Calculated properties

crystal  space group  method  cell volume per atom [Å^3/atom]
CdGaON  Pca21  HSE06  13.4